Simulation summary

- Ge2SnSiO8 [Pmmm], +2% uniaxial strain along [001]: DFT (PBEsol) atomic volume 9.9 A^3/atom
- MgSc2HfO6 [R-3, rhombohedral]: r2SCAN meta-GGA atomic volume 12.0 A^3/atom